Calculated properties

gaseous GeCl3(NiPr2), name: trichloro(diisopropylamino)germane by ωB97X-D3(BJ) => max. bond angle Cl-Ge-N 114 °